HSE06 on r2SCAN geometries gives an O atom (bonded to 1 In and 3 Ga; to 1 In and 2 Ga without the defect; 3.06 Å from the defect) at an O vacancy (charge +2; the missing O was bonded to 3 Ga; nearest metals Ga at 1.9 Å, Ga at 2.2 Å, Ga at 2.8 Å, Ga at 3.0 Å and Ga at 3.3 Å) in amorphous In-Ga-O with In:Ga = 1:5 (remark: such values missed their lab check; a learned potential made the glass; includes a lasting rearrangement of the glass) a quadrupole coupling C_Q of ¹⁷O of -2.22 MHz.

HSE06 on r2SCAN geometries gives an O atom (bonded to 3 In and 1 Ga; 3.99 Å from the defect) at interstitial H (charge +1; as a hydroxyl; nearest metals In at 2.3 Å, In at 2.5 Å, In at 2.8 Å, In at 2.8 Å and In at 2.8 Å) in amorphous In-Ga-O with In:Ga = 2:1 (remark: such values missed their lab check; a learned potential made the glass) a quadrupole coupling C_Q of ¹⁷O of -1.99 MHz.